Calculated properties

- ZrV5O3 (P31m), on the lattice of ZrAg5O3: optB88-vdW+SOC (remark: doubtful: the run may have ended in a false, metastable or unconverged electronic or spin state) density of states within about 0.2 eV of the Fermi level 1.296 states/eV per atom, largest spin moment on one atom 1.864 μB
- NaICl2 (C2/c), -1% biaxial strain parallel to (001): r²SCAN+D3(BJ) calculated band gap 2.0 eV
- WTaSe2Te2 (P3m1): r²SCAN+rVV10 density of states within about 0.2 eV of the Fermi level 0.484 states/eV per atom
- Fe-Co-Ir compound Fe2CoIr6 (P-31m), +1.5% biaxial strain parallel to (0001): PET-OMat-S (machine-learned potential) lowest optical phonon at the zone centre (negative if imaginary) 83.20 cm⁻¹
- cesium bismuth indium bromide (CsBiIn2Br6) (R3): WC mean electron effective mass 1.07 m_e
- TiZn2Si (P4/mmm), -2% biaxial strain in the (001) plane: DFT (LDA) (remark: without LO-TO splitting) highest zone-center phonon frequency 383 cm-1
- Al4TeS3 (Cm): r²SCAN+D3(BJ)-ATM calculated band gap 1.7 eV
- CuSn2 (Fm-3m): HISS volume 22 Å³/atom
- calcium cobalt silicide (CaCo2Si2) (I4/mmm), +2.4% biaxial strain parallel to (001): BEEF-vdW density of states within about 0.2 eV of the Fermi level 0.590 states/eV per atom, energy relative to the unstrained cell 12.51 meV/atom, mean in-plane stress, positive in tension 5.117 GPa
- BaAuIn3 (I4mm): PET-MAD-S 1.6 (machine-learned potential) shear modulus (Hill average) 22.54 GPa, Young's modulus (Hill average) 59.13 GPa, elastic constant C11 81.27 GPa, elastic constant C12 23.52 GPa, elastic constant C13 48.12 GPa, elastic constant C33 73.87 GPa
- rubidium lithium thorium oxide (Rb2Li2ThO4) (C2/m), +2.25% biaxial strain parallel to (010): DFT-PBEsol static dielectric constant 15
- KMg4SbBi2 (P4/mmm), +2.4% uniaxial strain parallel to [001]: DFT-PBEsol (remark: without LO-TO splitting) highest zone-center phonon frequency 262 cm-1
- Zr2TaS5Se (P3m1): rVV10 calculated band gap 0.0 eV
- AgY2Sc (P4/mmm): DFT (r2SCAN) density 5.159 g/cm³, mean distance to the nearest neighbour 3.216 Å, lattice constant a 3.537 Å, lattice constant c 8.508 Å, mean distance from the Ag site to its 12 nearest neighbours 3.275 Å
- 2H-gallium monoarsenide: DFT (r2SCAN) lowest optical phonon at the zone centre (negative if imaginary) 60.83 cm⁻¹, mean lattice thermal conductivity at 300 K 38.67 W/(m K), lattice thermal conductivity across the c axis at 300 K 39.12 W/(m K), lattice thermal conductivity along the c axis at 300 K 37.77 W/(m K), mean lattice thermal conductivity at 300 K with a single isotope of each element 39.58 W/(m K); vs lab value: GaAs (F-43m): thermal conductivity = 46 W/(m K) (typical value), thermal conductivity = 46 W/(m K) (high resistivity)
- Ti-Ta-Nb-Ir compound TiTaNbIr (F-43m), -1% biaxial strain parallel to (001): DFT (r2SCAN) density of states within about 0.2 eV of the Fermi level 0.738 states/eV per atom, mean Fermi velocity 3.626 10⁵ m/s, energy relative to the unstrained cell 3.696 meV/atom, mean in-plane stress, positive in tension -3.782 GPa